## wolframite NiWO₄, (001) surface, d_slab = 7.4 Å
PET-OMat-S (machine-learned potential) results
surface energy: 1.37 J/m2

## wurtzite-derived ZnSiN₂, (100) surface, d_slab = 5.2 Å
r2SCAN results
surface energy: 1.91 J/m2

## YIn2N3 (Immm), (010) surface, 9.6 Å film
PBE+rVV10L results
remark: doubtful: it includes the strain energy of another functional's geometry
surface energy: 0.98 J/m2

## fcc Pt, (110) surface, d_slab = 4.2 Å
r2SCAN results
remark: doubtful: it includes the strain energy of another functional's geometry
surface energy: 2.20 J/m2
measured: Pt (Fm-3m): mean surface energy 2.28 J/m² (polycrystal)

## rhombohedral ordered Zr₀.₅Ti₀.₅N (R3̄m), (101̄0) surface, d_slab = 4.5 Å
PBE results
surface energy: 2.54 J/m2

## C11b WSi₂, (001) surface, d_slab = 11.8 Å
MACE-MPA-0 (machine-learned potential) results
surface energy: 2.24 J/m2

## monoclinic NiCuSe₂S₂ (P2/m), (110) surface, d_slab = 11.6 Å
PBE results
remark: doubtful: it includes the strain energy of another functional's geometry
surface energy: 0.09 J/m2

## orthorhombic ordered Zr₀.₅Ti₀.₅Si₂ (F222), (110) surface, d_slab = 6.4 Å
WC results
remark: doubtful: it includes the strain energy of another functional's geometry
surface energy: 2.30 J/m2

## orthorhombic ordered Ga₀.₆Al₀.₄P₀.₈As₀.₂ (Imm2), (100) surface, d_slab = 7.9 Å
PBE results
surface energy: 0.76 J/m2

## monoclinic Nb₅V₂ (C2/m), (100) surface, d_slab = 4.6 Å
r2SCAN results
remark: doubtful: it includes the strain energy of another functional's geometry
surface energy: 2.32 J/m2

## cubic NiTi₂ (Fm3̄m), (111) surface, d_slab = 13.5 Å
PBEsol results
remark: doubtful: it includes the strain energy of another functional's geometry
surface energy: 1.62 J/m2

## TiNbSi2 (Immm), (100) surface, 3.6 Å film
PW91 results
remark: doubtful: it includes the strain energy of another functional's geometry
surface energy: 1.98 J/m2

## tetragonal Cd₂ZnSe₃ (I4̄m2), (100) surface, d_slab = 6.4 Å
PBE results
surface energy: 0.31 J/m2

## hexagonal W₂CSi (P6̄m2), (112̄0) surface, d_slab = 10.4 Å
PBE results
remark: doubtful: it includes the strain energy of another functional's geometry
surface energy: 2.59 J/m2

## trigonal KMgNiO₆I (P312), (112̄0) surface, d_slab = 5.2 Å
PET-OMat-S (machine-learned potential) results
surface energy: 0.98 J/m2

## B20 CoSi (P213), (001) surface, 4.4 Å film
PET-OMat-S (machine-learned potential) results
surface energy: 1.91 J/m2